First-principles data

Formula, Symmetry, Theory, Remark, Result
tetragonal Ni2FeTa, "I4/mmm, no. 139", PET-OMat-S (machine-learned potential), -, highest zone-centre vibration of the computed cell 253.3 cm⁻¹
monoclinic ordered Ba0.5Ca0.5HOAt, "Cm, no. 8", BEEF-vdW, -, highest zone-centre vibration of the computed cell 3736 cm⁻¹; energy of mixing from CaHOAt and BaHOAt in the C2/m structure 13.62 meV/atom
trigonal MgCa2O3, "P-3m1, no. 164", DFT (PBEsol), -, highest zone-centre vibration of the computed cell 555.4 cm⁻¹
orthorhombic Cd7S4Te2Se, "Imm2, no. 44", DFT (PBEsol), -, highest zone-centre vibration of the computed cell 284.0 cm⁻¹; energy of mixing from Cd7S4Se3 and Cd7S4Te3 in the Imm2 structure 0.242 meV/atom
MgAl3, Fmmm, PET-OMat-S (machine-learned potential), -, highest zone-centre vibration of the computed cell 309.1 cm⁻¹
Ba2IBr3, P-4m2, HSE06+D3, -, highest zone-centre vibration of the computed cell 110.3 cm⁻¹; energy of mixing from BaI2 and BaBr2 in the Fm-3m structure 18.59 meV/atom
tetragonal CdLaO2Br, "I4mm, no. 107", r2SCAN meta-GGA, -, highest zone-centre vibration of the computed cell 556.7 cm⁻¹
rhombohedral NbTlO3, "R3m, no. 160", r2SCAN meta-GGA, -, highest zone-centre vibration of the computed cell 856.7 cm⁻¹
orthorhombic ZrO2, "Pca2_1, no. 29", r2SCAN meta-GGA, -, highest zone-centre vibration of the computed cell 723.8 cm⁻¹
triclinic Co4Sb3AsS4, "P1, no. 1", r2SCAN meta-GGA, -, highest zone-centre vibration of the computed cell 384.2 cm⁻¹; energy of mixing from CoAsS and CoSbS in the Pca21 structure 18.34 meV/atom
AgAsO2, P21/m, r2SCAN meta-GGA, doubtful: it relaxed to a cell whose proportions differ from the given one's by over 8%, highest zone-centre vibration of the computed cell 807.4 cm⁻¹
MgCd2Te3, Pm, r2SCAN meta-GGA, -, highest zone-centre vibration of the computed cell 258.0 cm⁻¹; energy of mixing from MgTe and CdTe in the R3m structure 1.608 meV/atom
orthorhombic RuC2, "Immm, no. 71", MACE-MPA-0 (machine-learned potential), -, highest zone-centre vibration of the computed cell 1134 cm⁻¹
monoclinic GaCdInZnSr, "C2, no. 5", PET-OMat-S (machine-learned potential), doubtful: it relaxed to a cell whose proportions differ from the given one's by over 8%, highest zone-centre vibration of the computed cell 178.9 cm⁻¹; energy of mixing from SrZnInGa2 and SrZnInCd2 in the Imm2 structure 29.87 meV/atom
monoclinic SnZnSbP, "Cc, no. 9", DFT-LDA, -, highest zone-centre vibration of the computed cell 343.5 cm⁻¹; energy of mixing from ZnSnP2 and ZnSnSb2 in the I-42d structure 21.45 meV/atom
monoclinic ordered WAl0.5Ga0.5S4, "Cm, no. 8", r2SCAN meta-GGA, -, highest zone-centre vibration of the computed cell 459.0 cm⁻¹; energy of mixing from WAlS4 and WGaS4 in the C2/m structure 0.242 meV/atom